Simulation summary

Al2BP2As (P3m1) was studied in HSE06 (remark: doubtful: it includes the strain energy of another functional's geometry), where its formation energy equals -0.39 eV per atom. Within HSE06, the (100) surface of NiBiO4 (I41md) (10.0 Å film) is found to have an electron affinity of 6.84 eV. Within PET-OMat-S (machine-learned potential), LaGaSe2 (Pmc2_1) (remark: without LO-TO splitting) is found to have a highest zone-center phonon frequency of 207 cm⁻¹. Within LDA, Ga substituting for Al in PdAl (P213) (1 in 16) (remark: doubtful: it includes the strain energy of another functional's geometry) is found to have a substitution energy of 0.53 eV.